PET-MAD-S 1.6 (machine-learned potential) run on ordered Hf₀.₅Ti₀.₅MoS₂Te₂ (space group P3m1) (remark: doubtful: it includes the strain energy of another functional's geometry) finished: energy of mixing from TiMoS2Te2 and HfMoS2Te2 in the P3m1 structure = 2.217 meV/atom
DFT-r2SCAN run on (001)-oriented H1 I1 Li2 O1 surface (space group Pnma), d_slab = 13.0 Å finished: electron affinity = 1.65 eV
r2SCAN+D4 run on ordered AlP₀.₅As₀.₅ (space group P3m1), neutral As vacancy defect (site 3 of 3), calculated in a cell of 48 atoms (remark: doubtful: the moment doesn't fit the electron count, so bands are partly filled on this k-mesh) finished: net spin moment of the cell = 0.778 μB, largest spin moment on one atom = 0.065 μB
DFT-PBE run on Al1 In2 N8 Sc4 Y1 (space group Pm) (remark: doubtful: it includes the strain energy of another functional's geometry) finished: energy of mixing from YSc4In3N8 and YSc4Al3N8 in the Pm structure = 11.88 meV/atom
PET-MAD-S 1.6 (machine-learned potential) run on Ag4 Au2 In5 Sn1 (space group Cm) (remark: doubtful: it relaxed to a cell whose proportions differ from the given one's by over 8%) finished: formation energy = -0.03 eV per atom
PET-MAD-S 1.6 (machine-learned potential) run on Mo1 Re1 S1 Se3, two-dimensional crystal finished: formation energy = -0.51 eV per atom
DFT (LDA) run on WMo2C3 (space group P-6m2), (11-20) surface, 5.8 Å film finished: surface energy = 4.08 J/m²
PET-MAD-S 1.6 (machine-learned potential) run on C4 Hf1 Ta3 (space group Pm3̄m), C-site B (next to 2 Hf and 4 Ta), on 1 of 16 sublattice sites finished: substitution energy = 0.32 eV
DFT-r2SCAN run on ordered TiSi₀.₅Ge₀.₅ (space group C2/m), neutral Ti vacancy defect, 28-atom supercell, elemental reference states (remark: doubtful: the cell's symmetry or starting geometry may have kept it from a lower structure) finished: formation energy = 1.93 eV
revPBE run on Cr1 Si1 Te3, two-dimensional crystal finished: ionization energy = 4.91 eV
PET-OMAD-S (machine-learned potential) run on Hg1 S4 Se2 Zn5 (space group Cm) finished: formation energy = -0.67 eV per atom
DFT-PBEsol run on (010)-oriented As2 Ga1 In2 P1 surface (space group Imm2), d_slab = 4.2 Å finished: surface energy = 0.51 J/m²